The band of the torsion of SiH bonded to Ge (mixed with the bend of H bonded to Ge and Si; one mode per cell) at the reacting site after the step SiH3* → SiH* + H2(g) (at two bonded surface atoms (Ge-SiH3 and Ge-H)) on otherwise H-passivated (110) surface of Ge (lateral cell size 1.4 nm²) was studied in r2SCAN+rVV10 (remark: the product may have lower forms), where its proportion of the band due to the named motion equals 73 %.

Within HSE06 ΔSCF, a Ga atom (bonded to 1 N at 1.89 Å and 4 O at 1.91 to 2.15 Å; bonded to the added N; 1.0 Å into the amorphous InGaZnO4 from the interface) at an O vacancy with added N (charge -1; 0.1 Å into the amorphous InGaZnO4 from the interface) in a stack of a-Al₂O₃/a-InGaZnO₄ stack (remark: atoms' shifts narrowly missed their lab check; one small model of the interface; includes a wider rearrangement of the stack) is found to have a Ga 2p chemical shift relative to the same atom in the absence of the defect of -0.62 eV.